Calculated properties

Calculations on RuO4 (C2/c, #15) (ε_biax = -1% in the (100) plane) with vdW-DF yield a me* of 2.39 m₀.